At the optB88-vdW on rev-vdW-DF2 geometries level, an ordered monolayer of the alcohol C18H38O (R-OH → RO* + H*, R = octadecyl, H* on a surface anion) on clean rutile TiO2(110) (5.23 molecules per nm², 2 per cell) (remark: this kind of calculation missed its lab check; sensitive to the slab's thickness; such changes were mostly too negative; not every molecule is bonded to the surface; protons moved, so the layer isn't quite the equation's product) shows a WF shift vs. uncoated substrate (flat-band vacuum-level step) of -1.64 eV.
According to r2SCAN+rVV10 on rev-vdW-DF2 geometries, an ordered monolayer of the phosphonic acid C11H23O3P (R-PO(OH)2 → RPO3H* + ½ H2, R = undec-10-enyl) on bare Ni(111) (3.85 molecules per nm², 1 per cell) (remark: this kind of calculation missed its lab check; such changes were mostly too negative) has a work function shift ΔΦ on coating of -0.79 eV.
At the BEEF-vdW on rev-vdW-DF2 geometries level, an ordered monolayer of the sulfonic acid C4H10O3S (R-SO3H → RSO3* + ½ H2, R = butyl) on bare Rh(111) substrate (4.6 molecules per nm², 2 per cell) (remark: this kind of calculation missed its lab check; such changes were mostly too negative) shows a work function shift ΔΦ on coating of -1.15 eV.
According to optB88-vdW on rev-vdW-DF2 geometries, an ordered monolayer of the carboxylic acid C8H8O2 (R-COOH → RCOO* + H*, R = benzyl, H* on a surface anion) on unfunctionalized AlN(10-10) (2.59 molecules per nm², 2 per cell) (remark: this kind of calculation missed its lab check; such changes were mostly too negative) has a WF shift vs. uncoated substrate (flat-band vacuum-level step) of -1.42 eV.
At the optB88-vdW on rev-vdW-DF2 geometries level, an ordered monolayer of the phosphonic acid C12H24F3O3P (R-PO(OH)2 → RPO3H* + H*, R = 12,12,12-trifluorododecyl, H* on a surface anion) on unfunctionalized GaN(10-10) (2.43 molecules per nm², 2 per cell) (remark: this kind of calculation missed its lab check; such changes were mostly too negative; protons moved, so the layer isn't quite the equation's product) shows a WF shift vs. uncoated substrate (flat-band vacuum-level step) of 1.02 eV.
At the rev-vdW-DF2 level, an ordered monolayer of the silanetriol C12H12O3Si (O-H* + R-Si(OH)3 → O-Si(OH)2R* + H2O, R = biphenyl-4-yl) on 4H-SiC(0001) with one OH on every top-layer Si atom (4.07 molecules per nm², 2 per cell) (remark: this kind of calculation missed its lab check; on the hexagonally stacked one of this polytype's two terraces; such changes were mostly too negative; the silanes aren't cross-linked; the uncoated slab has two close forms, which differ in work function) shows a WF shift vs. uncoated substrate (flat-band vacuum-level step) of -0.89 eV.
According to r2SCAN+rVV10 on rev-vdW-DF2 geometries, an ordered monolayer of the alcohol C4H10O (R-OH → RO* + H*, R = butyl, H* on a surface anion) on clean rutile SnO2(110) (2.33 molecules per nm², 1 per cell) (remark: this kind of calculation missed its lab check; sensitive to the slab's thickness; such changes were mostly too negative) has a WF shift vs. uncoated substrate (flat-band vacuum-level step) of -1.31 eV.
At the BEEF-vdW on rev-vdW-DF2 geometries level, an ordered monolayer of the phosphonic acid C7H9O3P (R-PO(OH)2 → RPO3H* + ½ H2, R = benzyl) on bare Au(111) substrate (3.92 molecules per nm², 2 per cell) (remark: this kind of calculation missed its lab check; such changes were mostly too negative; without the herringbone reconstruction) shows a work function shift ΔΦ on coating of -0.44 eV.
At the BEEF-vdW on rev-vdW-DF2 geometries level, an ordered monolayer of the amine C12H27N (R-NH2 → RNH2*, R = dodecyl) on bare Ti(0001) substrate (4.49 molecules per nm², 1 per cell) (remark: this kind of calculation missed its lab check; r2SCAN+rVV10's magnetism here may be an artefact; such changes were mostly too negative; without spin, though the layer may be magnetic) shows a work function shift ΔΦ on coating of -2.61 eV.
According to rev-vdW-DF2, an ordered monolayer of the sulfonic acid C12H26O3S (R-SO3H → RSO3* + ½ H2, R = dodecyl) on bare Al(111) substrate (4.84 molecules per nm², 1 per cell) (remark: this kind of calculation missed its lab check; such changes were mostly too negative; a thicker slab binds a little more weakly) has a work function shift ΔΦ on coating of -1.99 eV.
At the BEEF-vdW on rev-vdW-DF2 geometries level, an ordered monolayer of the carboxylic acid C7H6O2 (R-COOH → RCOO* + H*, R = phenyl, H* on a surface anion) on bare β-Ga2O3(010) (2.91 molecules per nm², 2 per cell) (remark: this kind of calculation missed its lab check; such changes were mostly too negative) shows a WF shift vs. uncoated substrate (flat-band vacuum-level step) of -2.18 eV.
At the optB88-vdW on rev-vdW-DF2 geometries level, an ordered monolayer of the carboxylic acid C13H23F3O2 (R-COOH → RCOO* + H*, R = 12,12,12-trifluorododecyl, H* on a surface anion) on uncovered (10-10) surface of hexagonal wurtzite-type ZnO (2.98 molecules per nm², 1 per cell) (remark: this kind of calculation missed its lab check; such changes were mostly too negative) shows a WF shift vs. uncoated substrate (flat-band vacuum-level step) of -0.16 eV.
At the BEEF-vdW on rev-vdW-DF2 geometries level, an ordered monolayer of the aminosilane C12H29NSi (O-H* + R-SiMe2(NMe2) → O-SiMe2R* + HNMe2, R = octyl) on Si(111), with one OH on each top Si atom (2.61 molecules per nm², 1 per cell) (remark: this kind of calculation missed its lab check; such changes were mostly too negative) shows a WF shift vs. uncoated substrate (flat-band vacuum-level step) of -0.23 eV.
At the r2SCAN+rVV10 on rev-vdW-DF2 geometries level, an ordered monolayer of the thiol C11H22S (R-SH → RS* + ½ H2, R = undec-10-enyl) on bare TiN(100) (3.2 molecules per nm², 2 per cell) (remark: this kind of calculation missed its lab check; such changes were mostly too negative) shows a work function shift ΔΦ on coating of 1.24 eV.
At the optB88-vdW on rev-vdW-DF2 geometries level, an ordered monolayer of the thiol C4H10S (R-SH → RS* + H*, R = butyl, H* on a surface anion) on clean rutile GeO2(110) (4.2 molecules per nm², 3 per cell) (remark: this kind of calculation missed its lab check; sensitive to the slab's thickness; such changes were mostly too negative; not every molecule is bonded to the surface; protons moved, so the layer isn't quite the equation's product) shows a WF shift vs. uncoated substrate (flat-band vacuum-level step) of -1.63 eV.
According to rev-vdW-DF2, an ordered monolayer of the carboxylic acid C13H23F3O2 (R-COOH → RCOO* + ½ H2, R = 12,12,12-trifluorododecyl) on bare Ir(111) substrate (4.49 molecules per nm², 2 per cell) (remark: this kind of calculation missed its lab check; such changes were mostly too negative) has a work function shift ΔΦ on coating of -0.19 eV.
According to BEEF-vdW on rev-vdW-DF2 geometries, an ordered monolayer of the alcohol C18H38O (R-OH → RO* + ½ H2, R = octadecyl) on bare Co(0001) substrate (5.44 molecules per nm², 2 per cell) (remark: this kind of calculation missed its lab check; such changes were mostly too negative) has a work function shift ΔΦ on coating of -1.86 eV.
At the optB88-vdW on rev-vdW-DF2 geometries level, an ordered monolayer of the phosphonic acid C6H7O3P (R-PO(OH)2 → RPO3H* + ½ H2, R = phenyl) on unfunctionalized TiC(100) (4.29 molecules per nm², 2 per cell) (remark: this kind of calculation missed its lab check; such changes were mostly too negative; noisy by about 0.05 eV) shows a work function shift ΔΦ on coating of -0.49 eV.
At the r2SCAN+rVV10 on rev-vdW-DF2 geometries level, an ordered monolayer of the phosphonic acid C8H19O3P (R-PO(OH)2 → RPO3* + H2, R = octyl) on unfunctionalized RuAl(110) (3.99 molecules per nm², 1 per cell) (remark: this kind of calculation missed its lab check; r2SCAN+rVV10's magnetism here may be an artefact; such changes were mostly too negative) shows a work function shift ΔΦ on coating of -1.32 eV.
At the BEEF-vdW on rev-vdW-DF2 geometries level, an ordered monolayer of the thiol C4H10S (R-SH → RS* + ½ H2, R = butyl) on bare Nb(110) substrate (4.34 molecules per nm², 1 per cell) (remark: this kind of calculation missed its lab check; such changes were mostly too negative) shows a work function shift ΔΦ on coating of -2.01 eV.
At the BEEF-vdW on rev-vdW-DF2 geometries level, an ordered monolayer of the sulfonic acid C4H10O3S (R-SO3H → RSO3* + H*, R = butyl, H* on a surface anion) on clean alpha-Al2O3 (1-102) (4.11 molecules per nm², 1 per cell) (remark: this kind of calculation missed its lab check; such changes were mostly too negative) shows a WF shift vs. uncoated substrate (flat-band vacuum-level step) of -1.06 eV.
According to r2SCAN+rVV10 on rev-vdW-DF2 geometries, an ordered monolayer of the carboxylic acid C13H10O2 (R-COOH → RCOO* + ½ H2, R = biphenyl-4-yl) on bare Pt(111) (3.75 molecules per nm², 1 per cell) (remark: this kind of calculation missed its lab check; such changes were mostly too negative) has a work function shift ΔΦ on coating of -1.99 eV.
According to r2SCAN+rVV10 on rev-vdW-DF2 geometries, an ordered monolayer of the thiol C8H18S (R-SH → RS* + H*, R = octyl, H* on a surface anion) on uncovered (0001) surface of the hexagonal phase of La2O3 (4.99 molecules per nm², 2 per cell) (remark: this kind of calculation missed its lab check; such changes were mostly too negative; includes a rearrangement of the surface) has a WF shift vs. uncoated substrate (flat-band vacuum-level step) of -0.20 eV.